Computed values

bond cleavage in CH3CH(CH3)OH* yielding CH3CH(CH3)O* and H* on the (0001) facet of Ru after preadsorption of 1.9 C5H4Et per nm², 1.59 nm² surface supercell
functional: r2SCAN+rVV10//rev-vdW-DF2
remark: the same calculation in rev-vdW-DF2 missed its lab check on clean surfaces' barriers
reaction barrier measured from the adsorbed reactant: 0.51 eV